- Ti-Co-Cu compound Ti3Co2Cu, (110)-oriented film, ca. 8 Å thick, outermost cobalt exchanged for rhodium: DFT-PBEsol average nearest-neighbor distance ⟨dNN⟩ 2.527 Å, vertical height h between the lowest and highest atoms 6.565 Å, shortest interatomic distance between a substituted site and the remainder of the film 2.510 Å
- Sr3PdGa3 (space group P-1), neutral Ga vacancy (next to 2 Ga), 28-atom cell: DFT-r2SCAN greatest distance moved by any host atom 0.266 Å
- Cd4Zn2S3Te3 (space group P1), neutral Vac_{Cd} (site 3 of 4), 24-atom supercell, referenced to the pure elements: DFT (LDA) (remark: doubtful: it includes the strain energy of another functional's geometry) formation energy E_f 2.85 eV
- Mg-Zr-Zn compound Mg2Zr2Zn, (001)-oriented film, thickness t ≈ 10 Å (ordered-cell indices), In substitution at the outermost Mg sites: vdW-DF2 workfunction 4.82 eV
- Bi5SbSe3Te6, neutral Se-on-Te antisite (site 4 of 6) in a sheet, 30-atom cell: DFT-PBEsol (remark: doubtful) electron affinity χ 4.80 eV
- Cd4SeSTe2 (space group I-4): DFT-PBEsol CBM effective mass 0.06 mₑ
- ZrTi6N7 (space group I4/mmm), C substituting for N (site 1 of 4), 14.3% C: BEEF-vdW average DOS within approximately ±0.4 eV of the Fermi level 0.407 states/eV per atom
- PbZnTe2 (lead zinc telluride) (space group R3m): HSE06+D3 calculated bandgap energy 1.20 eV
- Ga7N2P3As2 (space group P1), S_{N} (site 2 of 2), on 1 of 4 sublattice sites: AM05 calculated largest Eg near the Fermi energy 0.232 eV, calculated energy of the lowest unoccupied state relative to the highest occupied state 0.000 eV
- Ca-Mg compound Ca3Mg4 (space group P63/m), (0001) face, film thickness 13.6 Å: rMS-RPBEl workfunction 3.02 eV
- Zr2GaC (zirconium gallium carbide) (space group R3m), (11-20) face, film thickness 8.2 Å: DFT-HSE06 calculated bandgap energy 0.00 eV
- Ca-Ir-Ga compound CaIrGa4 (space group Pmma), Hg_{Ga} (next to 2 Ca, 8 Ga and 2 Ir), on 1 of 16 sublattice sites: DFT-HSE06 average DOS within approximately ±0.4 eV of the Fermi level 0.251 states/eV per atom
- NbSiC2 (space group Pmn21), (100) surface, 7.9 Å film: PET-OMat-S (machine-learned potential) surface energy per unit area 1.89 J m⁻²
- NiBi2F8 (nickel bismuth fluoride) (space group C2/m), two-dimensional crystal, 1-layer: rVV10 (remark: not the ground state) energy of cleavage 0.36 J m⁻²
- Sc-Rh-Pt-Zn compound Sc4RhPt2Zn (space group R-3m): DFT-HSE06 average DOS within approximately ±0.2 eV of the Fermi level 0.392 states/eV per atom
- ordered In0.4Al0.6P0.4As0.6 (space group Cm), Te_{P} (next to 4 Al), on 1 of 6 sublattice sites: DFT-r2SCAN lattice parameter along the a axis 7.145 Å, b lattice parameter 4.107 Å, cell length c 16.93 Å, mean distance between the dopant and its 4 nearest neighbours 2.739 Å, ΔV/V (per-atom volumes) 2.619 %